Computed values

r²SCAN run on HoRu2Si2 (space group I4/mmm) finished: reflectance (450 nm) = 38 %, reflectance (550 nm) = 46 %, reflectance (633 nm) = 47 %, reflectance (650 nm) = 46 %
r²SCAN run on tetragonal TaNb2Au2 (space group I4/mmm) finished: interband ε2 (3 eV) = 18, interband ε2 (5 eV) = 13
r²SCAN+U run on rhombohedral Mg3Ni3PdO8 (space group R-3m) finished: nearest neighbours (Pd–O) = 2.00 Å, nearest neighbours (Mg–O) = 2.09 Å, nearest neighbours (Ni–O) = 2.11 Å
r²SCAN run on monoclinic Na4CuPoO6 (space group C2/c) finished: distance to the next valence band of its spin = 0.00 eV
r²SCAN run on orthorhombic MnGeO (space group Pmn2_1) finished: quadrupole coupling size (Ge) = 78.8 MHz, highest NQR line (Ge) = 12.9 MHz, field gradient Vzz (O) = 4.42 ×10²¹ V/m², field gradient's asymmetry (O) = 0.72, quadrupole coupling size (O) = 2.74 MHz, highest NQR line (O) = 0.758 MHz
r²SCAN run on double perovskite Sr2YbSbO6 finished: quadrupole coupling size (Sb) = 10.0 MHz, highest NQR line (Sb) = 2.66 MHz
r²SCAN run on tetragonal AgCuF4 (space group I4/mcm) finished: gap slope with pressure = -28.9 meV/GPa, calculated gap slope with log volume = 1.85 eV, calculated least direct gap slope with log volume = 1.94 eV, hydrostatic bulk modulus = 64.2 GPa
r²SCAN+rVV10 shifted to the HSE06 gap run on monoclinic C10H7Cu3I2N2S (space group C2/m) finished: refractive index at long wavelengths = 2.19, electronic permittivity = 4.79, refractive index at 589 nm = 2.40, birefringence at long wavelengths = 0.439, birefringence at 589 nm = 0.576, onset of direct absorption at 1 per μm = 2.52 eV
r²SCAN run on cubic BaPdAl (space group P2_13) finished: interband ε2 (0.5 eV) = 36, interband ε2 (0.75 eV) = 18, interband ε2 (1 eV) = 13, interband ε2 (1.25 eV) = 17, interband ε2 (1.5 eV) = 16, interband ε2 (2 eV) = 19
r²SCAN run on monoclinic Ta12O29 (space group C2/m) finished: shear modulus = 70.4 GPa, Young's modulus = 189 GPa, Poisson ratio = 0.34, density = 7.65 g/cm³, hydrostatic bulk modulus = 196 GPa, universal anisotropy index = 1.3
r²SCAN run on rhombohedral CuFe2S4 (space group R3m) finished: net magnetic moment = 0.00 μB/atom
r²SCAN run on monoclinic CuAg2Au8 (space group C2/m) finished: reflectance (450 nm) = 45 %, reflectance (550 nm) = 64 %, reflectance (633 nm) = 86 %, reflectance (650 nm) = 88 %
r²SCAN+U run on orthorhombic MnFeF5·2H2O (space group Imma) finished: electron density of states mass = 7.6 m_e, effective density of conduction states at 300 K = 5.2e+20 per cm³, distance to the next conduction band of its spin = 0.00 eV, distance to the conduction bottom of the other spin = 2.96 eV, hole mass = 8.0 m_e, hole density of states mass = 3.8 m_e
r²SCAN run on LaNiSn (space group Pnma) finished: interband ε2 (3 eV) = 15, interband ε2 (5 eV) = 8.3
r²SCAN run on rhombohedral Rb2LiAl3H12 (space group R-3m) finished: electron mass (in the ab plane) = 0.45 m_e, electron mass (along c) = 0.63 m_e
r²SCAN run on orthorhombic Ti (space group Fmmm) finished: permittivity at 633 nm (ε1) = -1.3, permittivity at 633 nm (ε2) = 12
r²SCAN run on hexagonal La3Mg3Pd2In (space group P-62m) finished: quadrupole coupling size (Mg) = 0.758 MHz, highest NQR line (Mg) = 0.211 MHz, field gradient Vzz (Pd) = 11.0 ×10²¹ V/m², field gradient's asymmetry (Pd) = 0.00, quadrupole coupling size (Pd) = 175 MHz, highest NQR line (Pd) = 52.6 MHz
r²SCAN+rVV10 run on tetragonal Rb5AuCl4 (space group I4/mmm) finished: volume = 36.1 Å³/atom
r²SCAN run on tetragonal La2PdPt4Al3 (space group P-4m2) finished: states at Fermi level with spin-orbit coupling = 0.40 per eV per atom
r²SCAN run on tetragonal CaCoPdGe2 (space group I-4m2) finished: log moment slope with log volume = 1.22, hydrostatic bulk modulus = 92.5 GPa
r²SCAN run on monoclinic La2Ru2Ga2C (space group C2/m) finished: elastic constant (C46) = -4.7 GPa
r²SCAN+rVV10 run on trigonal YGaBr (space group P-3m1) finished: states at the Fermi level per eV per atom of its element (Y 4d) = 0.40, states at the Fermi level per eV per atom of its element (Ga 4s) = 0.008, states at the Fermi level per eV per atom of its element (Ga 4p) = 0.074, states at the Fermi level per eV per atom of its element (Br 4p) = 0.037
r²SCAN+rVV10 shifted to the HSE06 gap run on trigonal KCdScBr6 (space group P-31c) finished: refractive index at long wavelengths = 1.84, electronic permittivity = 3.40, refractive index at 589 nm = 1.90, birefringence at long wavelengths = 0.029, birefringence at 589 nm = 0.036, Abbe number = 23
r²SCAN run on Sc7Ga3N2 (space group Cmmm) finished: field gradient Vzz (N) = -1.16 ×10²¹ V/m², field gradient's asymmetry (N) = 0.50, quadrupole coupling size (N) = 0.573 MHz, highest NQR line (N) = 0.501 MHz
r²SCAN run on orthorhombic BaY2AgAu2In3 (space group Amm2) finished: nearest neighbours (Ag–In) = 2.77 Å, nearest neighbours (Au–In) = 2.83 Å, nearest neighbours (Y–Au) = 3.05 Å, nearest neighbours (Ba–Au) = 3.29 Å
r²SCAN run on Pt7Al3 (space group C2/m) finished: reflectance (450 nm) = 56 %, reflectance (550 nm) = 56 %, reflectance (633 nm) = 56 %, reflectance (650 nm) = 56 %
r²SCAN run on BaMo2H8 (space group Cm) finished: permittivity at 633 nm (ε1) = 2.3, permittivity at 633 nm (ε2) = 7.9
r²SCAN+rVV10 run on trigonal Ca2LaSe3 (space group P-3m1) (remark: metallic, and in good metals electrons carry most of the heat) finished: bulk over shear modulus = 1.62, longitudinal sound speed = 4.79 km/s, transverse sound speed = 2.79 km/s, mean sound speed = 3.09 km/s, Debye temperature = 309 K, minimum lattice thermal conductivity = 0.65 W/(m K)
r²SCAN+rVV10 run on trigonal CdZnTeSe (space group P3m1) finished: mean electron effective mass = 0.11 m_e
r²SCAN+rVV10 run on orthorhombic CsBeUSe3 (space group Cmcm) finished: formation energy = -1.34 eV/atom
HSE06 run on orthorhombic Ca5In2As6 (space group Pbam) finished: calculated band gap = 0.93 eV
r²SCAN + SOC run on monoclinic Cs2Ge3Br8 (space group C2/m) finished: r2SCAN gap with the coupling = 2.89 eV